Formula, Symmetry, Method, Result
NaAlTe2, I-42d, r2SCAN+rVV10, formation energy relative to the convex hull 8 meV per atom; cohesive energy 3.27 eV atom⁻¹; volumetric mass density 3.84 g/cm3; formation energy with SOC -0.795 eV atom⁻¹
Zr4NiGa3, No. 25, r²SCAN, second-order elastic constant C11 161 GPa; second-order elastic constant C12 125 GPa; second-order elastic constant C13 75.7 GPa; second-order elastic constant C22 188 GPa; second-order elastic constant C23 78.6 GPa; second-order elastic constant C33 246 GPa
CaFeRuSi2, No. 119, r²SCAN, first-neighbor distance r(Fe–Si) 2.38 angstrom; first-neighbor distance r(Ru–Si) 2.38 angstrom; first-neighbor distance r(Ca–Si) 3.07 angstrom
NaAu4Ga2, No. 14, r²SCAN, C_abs/V of a small sphere in water (400–700 nm) 16 μm²/μm³; C_abs/V of a small sphere in water (700–1350 nm) 3.5 μm²/μm³